PBEsol on HSE06 geometries gives a F–vacancy defect pair ($\mathrm{F_{i}}$–$\mathrm{V_{Ge}}$) in germanium (Ge) (at the measured lattice, charge -1, spin 1, about Cs symmetry, nucleus: Ge with 4 Ge at 2.45 to 2.48 Å, 6.68 Å from the atom with the most spin, mean of 2 alike) (remark: the ground state is unsure; probably depends on the cell's size; not a gapped ground state in this method; the isotropic part lacks core polarization) an isotropic component of the germanium-73 hyperfine tensor of -5.71 MHz and an anisotropic ⁷³Ge hyperfine coupling constant b (A∥ = a + 2b) of -0.38 MHz. DD-PBE0 on HSE06 geometries gives a N–N defect pair (NO–NO) in tetragonal germanium dioxide (charge +1, spin 1/2, about C1 symmetry, nucleus: Ge with 4 O at 1.78 to 1.91 Å and 2 N at 1.92 Å, 1.92 Å from the atom with the most spin) (remark: this charge is never the stable one; the isotropic part lacks core polarization) an isotropic component of the germanium-73 hyperfine tensor of 15.6 MHz and an anisotropic ⁷³Ge hyperfine coupling constant b (A∥ = a + 2b) of -0.68 MHz.